Formula & Symmetry & Case & experimental value & Functional & Remark & Result \\
\hline
SnCa$_{2}$SrTe$_{4}$ & Cm & - & - & DFT (r2SCAN) & - & magnetization M 0.0 Bohr magnetons per atom \\
Mg$_{3}$SeS$_{2}$ & Cmcm & - & - & derived from a search for surface states (r²SCAN+rVV10) & may differ on a face or cut of like energy & surface-to-bulk band gap ratio (semilocal DFT) 85 % \\
InGeO$_{2}$N & C2/m & - & - & hybrid DFT (HSE06) & - & calculated E$_{g}$ (direct) 1.92 eV; calculated band gap including spin-orbit coupling 1.52 eV; ρ$_{calc}$ 6.45 g cm⁻³; signed distance to the hull of all other phases (positive above) 76 meV/atom \\
Si$_{39}$C$_{41}$ & Pm & neutral silicon vacancy, Si-rich & - & DFT (r2SCAN) & - & formation enthalpy 5.7 eV \\
VAl$_{23}$Te$_{13}$S$_{23}$ & P1 & - & - & DFT (r2SCAN) & - & mean atomic volume 26 Å3/atom \\
Nb$_{2}$O$_{11}$S$_{2}$ & R32 & - & Nb2O11S2 (phase not stated): density 3.148 g/cm³ (single crystal) & r²SCAN+rVV10 & - & ρ$_{calc}$ 3.65 g cm⁻³; signed distance to the hull of all other phases (positive above) -30 meV/atom; crystal binding energy relative to isolated atoms 5.50 eV atom⁻¹ \\
CsBa4Sn4 & Pmmn & - & - & r²SCAN+rVV10 & the magnetic order is undecided & largest site-resolved magnetic moment 0.08 μB; magnetic polarization J 0.02 T; magnitude of the spin polarization at the Fermi level 25 % \\
cubic Cu2Se & Fm-3m & - & band gap 1.4 eV (cubic, indirect) & hybrid DFT (HSE06) & - & calculated bandgap energy 0.0 eV \\
Al$_{5}$Ir$_{2}$Ni$_{5}$Si$_{3}$ & R3m & helium at an interstitial site & - & DFT (r2SCAN) & - & binding energy of a single interstitial He atom -1.45 eV; relaxation volume Ω$_{rel}$ of an interstitial helium atom 2.8 Å^3; difference in total cell magnetic moment (with minus without one interstitial He atom) 0.00 μB \\
CdTl$_{3}$ICl$_{4}$ & C2/m & (110) surface & - & r²SCAN+rVV10 & - & surface energy σ 0.3 J/m² \\
ZnCu$_{4}$AgO$_{8}$ & I$\bar{4}$m2 & (111) surface & - & DFT (r2SCAN) & - & surface energy σ 1.0 J/m² \\
Be$_{15}$Co$_{8}$Ta$_{6}$ & Fm$\bar{3}$m & - & - & DFT (r2SCAN) & - & incompressibility 193 GPa \\